First-principles data

* La2LuYO6 [P-3m1, No. 164]: DFT-PBEsol bulk modulus B 109 GPa
* V5Se4 [I4/m, No. 87], at p = 4 GPa: DFT-PBEsol V/N 15 Å³/atom
* KNa2YCl6 [R3]: MACE-MPA-0 (machine-learned potential) bulk modulus B 16 GPa
* Fe7Sn7F34 [C2/m], on the lattice of Fe7Pb7F34: DFT (LDA) theoretical bandgap 0.0 eV
* CH6F6N3As [R-3m], at 4.5 GPa: rVV10 (remark: doubtful: two programs disagree under rVV10) theoretical bandgap 2.1 eV
* ordered Mg0.5Hg0.5S0.25Se0.75 [R3m, No. 160]: PET-OMat-S (machine-learned potential) frequency of the lowest Γ-point optical mode (negative values denote imaginary frequencies) 20.91 1/cm
* PNO2F6 [C2/m], +1% biaxial strain in the (001) plane: rev-vdW-DF2 strain energy -0.308 meV per atom, ⟨σ∥⟩ (tension positive) 0.350 GPa
* Co2Cu4AgMg [Pmm2]: DFT-PBEsol D(E) averaged from about 0.2 eV below to about 0.2 eV above EF 0.882 states/eV per atom, spin polarization ratio near the Fermi energy -61.76 %, maximum spin magnetic moment on a single atom 1.459 Bohr magnetons
* AgCdAlTe3 [Cm], +0.8% biaxial strain in the (001) plane: DFT (LDA) (remark: doubtful) hole effective mass mh* harmonically averaged over directions 0.652 m₀
* sodium lanthanum titanate [P4/mmm, No. 123]: DFT (LDA) theoretical minimum direct band gap 2.115 eV
* Ga2Al2N3As [P3m1, No. 156]: LAK D(E) averaged from about 0.2 eV below to about 0.2 eV above EF 0.085 states/eV per atom
* TaLi5Zn4 [P4/mmm]: DFT-PBEsol (remark: doubtful) D(E) averaged from about 0.2 eV below to about 0.2 eV above EF 0.459 states/eV per atom
* W5Mo4 [I4/mmm], +3% uniaxial strain along [110]: EAM (force field) V/N 16 Å³/atom
* chromium(III) nitride [I4/mmm, No. 139], (110) biaxial strain, ε = -2%: PET-OMat-S (machine-learned potential) strain energy 13.04 meV per atom, ⟨σ∥⟩ (tension positive) -13.02 GPa
* BiNa6K6As3 [Cm, No. 8]: DFT (r2SCAN) E_f -0.5 eV/atom
* Ca2AsI [P3m1, No. 156]: PBEsol+D3(BJ)+SOC conduction-band effective mass 0.74 m₀